First-principles data

Within r²SCAN, niobium substituting for vanadium in zircon-type BiO₄V (1 of 6 replaced) is found to have a calculated largest spacing between adjacent energy levels near the Fermi level of 2.591 eV and a calculated HOMO-LUMO gap of 2.591 eV.
Within r²SCAN, NiPt₂Zn [P4/mmm] is found to have a mean density of states in a window of roughly ±0.4 eV centred on E_F of 0.878 states/eV per atom.
Antimony substituting for tin (site 2 of 2) in S₈Sn₂TaZr [P2/m] (1 of 4 replaced) was studied in r2SCAN+D3(BJ), where its substitution energy E_sub equals 1.25 eV.
Hf₃Pt₄Si₄Ta [Pm] was studied in r²SCAN, where its mass density equals 14.15 g cm⁻³, its mean nearest-neighbor separation equals 2.530 angstrom, its a equals 6.520 angstrom, its b-axis lattice constant equals 3.867 angstrom, its length of lattice vector c equals 7.492 angstrom and its conventional-cell β equals 90.22 °.
A freestanding sheet of CdCl₂SSn [Cmcm] (2-layer) was studied in rVV10, where its E_vac − E_VBM equals 5.86 eV.
Within SevenNet-0 (machine-learned potential), a neutral Al vacancy (next to 2 As and 2 Sb) in In3Al3As2Sb4 [Cm] (36-atom cell, from the pure elements) is found to have a ΔE_f of 1.19 eV.
Cu₂V(110) [I4/mmm] (8.8 Å thick film) was studied in r²SCAN, where its mean nearest-neighbor separation equals 2.476 angstrom, its extent of the slab's atomic coordinates along the surface normal equals 7.039 angstrom and its minimum distance between any two atoms equals 2.399 angstrom.
Within HSE, lead substituting for gallium in Fe₃GaTa₂ [P6₃/mmc] (1 of 6 replaced) is found to have a mean density of states in a window of roughly ±0.4 eV centred on E_F of 0.683 states/eV per atom, a spin polarization near the Fermi level of 9.52 %, a total magnetic moment per cell of 43.99 μB and a max. atomic spin moment m_s of 2.937 μB.
Within PBEsol+DMFT, the (11-20) surface of Mn3N [P-6m2] (3.8 Å film) is found to have a largest long-lived d-shell local moment in the paramagnetic state of 3.828 μB and a largest instantaneous d-shell magnetic moment of 3.925 μB.
Within HSE, tin substituting for indium (11-fold site) in CaIn₅Pd [P4/mmm] (1 of 20 replaced) is found to have a substitution energy E_sub of 0.24 eV.
Within r²SCAN, AuLi₄ [I4/m] is found to have a mean density of states in a window of roughly ±0.4 eV centred on E_F of 0.324 states/eV per atom.
Ag₂Ti(101̄1) [P6/mmm] (11.1 Å thick film) was studied in EAM (force field) (remark: doubtful: the reference from which the result counts may be unsound), where its surface energy equals 1.01 J/m^2.
Within OFR2, a neutral titanium vacancy (site 1 of 2) in O₆ScTi₂V [R3] (40-atom host supercell) is found to have a mean density of states in a window of roughly ±0.4 eV centred on E_F of 0.291 states/eV per atom, a spin polarization near the Fermi level of 39.39 %, a total magnetic moment per cell of 12 μB and a max. atomic spin moment m_s of 2.232 μB.
Copper substituting for silver in 2H-AgAlO₂ (1 of 8 replaced) was studied in r²SCAN, where its substitution energy E_sub equals -0.21 eV.
Nb₁₈S₁₇Se [R3m] was studied in GFN1-xTB (tight binding) (remark: doubtful: it relaxed to a cell whose proportions differ from the given one's by over 8%), where its mean density of states in a window of roughly ±0.4 eV centred on E_F equals 1.501 states/eV per atom.
Within optB88-vdW, Ru₅Sc₄W(110) [P4/mmm] (8.9 Å thick film) (remark: doubtful: it includes the strain energy of another functional's geometry) is found to have a surface energy of 2.20 J/m^2.
A neutral Sn-on-Au antisite (4-fold site) in Ba2Au3Zn4Sn [C222] (30-atom cell) was studied in r²SCAN, where its average outward movement of the atoms coordinating the defect site equals 0.099 angstrom and its displacement d_max of the most displaced host atom equals 0.110 angstrom.
B₄HfTa [P6/mmm] was studied in SevenNet-l3i5 (machine-learned potential), where its cell volume per atom equals 9.6 Å3/atom.
NiPtY(101̄0) [P6̄2m] (5.9 Å thick film) was studied in HSE, where its mean density of states in a window of roughly ±0.2 eV centred on E_F equals 0.457 states/eV per atom.
Within r²SCAN, GaRhRuTa [I4̄m2] is found to have a formation energy per atom of -0.63 eV atom⁻¹.
Within r2SCAN+SOC, In₂Rh₂Sn(101̄0) [P3̄m1] (11.5 Å thick film) is found to have a mean density of states in a window of roughly ±0.2 eV centred on E_F of 0.544 states/eV per atom.
Within HSE, Br₂Cs(110) [I4/mmm] (3.4 Å thick film) is found to have a calculated E_g of 3.44 eV.
Gallium substituting for boron in beta-BW (1 of 14 replaced) was studied in HSE, where its substitution energy E_sub equals 3.40 eV.
CaMg₅Se₆ [P31m] was studied in HSE, where its calculated E_g equals 3.57 eV.
Within GGA-PBEsol, neutral interstitial nitrogen in MgN₅Ti₄ [Immm] (pure-element reservoirs, 50-atom supercell) is found to have a ΔE_f of 3.98 eV.
Within PBEsol+DMFT, CrN₄TaW₂ [P1] is found to have a largest long-lived d-shell local moment in the paramagnetic state of 2.313 μB and a largest instantaneous d-shell magnetic moment of 2.823 μB.
YZr5N6 [C2/m] was studied in DFT-LDA, where its calculated E_g equals 0.00 eV.
ordered Ga₀.₂Al₀.₈N(001) [Immm] (14.4 Å thick film) was studied in HISS, where its electron affinity χ equals 2.67 eV.
Within r²SCAN, a (101)-cut slab of Au₄Fe (thickness ≈ 8 Å, indexed as {551} in the underlying cubic cell, Cu substituted for the outermost Au) is found to have a mean density of states in a window of roughly ±0.2 eV centred on E_F of 0.477 states/eV per atom, a spin polarization near the Fermi level of -32.44 % and a max. atomic spin moment m_s of 3.192 μB.
Within r²SCAN, Cr₂K₂O₈Pb [R3̄m] is found to have an a of 5.693 angstrom and a length of lattice vector c of 20.89 angstrom.
Pd2Au2Cu [C2/m] was studied in HSE, where its calculated E_g equals 0.00 eV.
Neutral interstitial silver in Ag₃CsF₆ [P1] (pure-element reservoirs, 30-atom supercell) was studied in N12 (remark: doubtful: it includes the strain energy of another functional's geometry), where its ΔE_f equals 0.22 eV.